Calculated properties

Compound, Symmetry, Functional, Result, experimental value
LiMoO6Ta, P21/c, LDA, formation energy from the elements -2.6 eV atom⁻¹, -
GaO6SbSr2, R-3, HSE06, calculated minimum direct band gap 3.40 eV; crystal density 6.32 g/cm^3; decomposition energy (negative if stable) 13 meV atom⁻¹, "GaO6SbSr2 (tetragonal, I4/m): density = 6.22 g/cm³"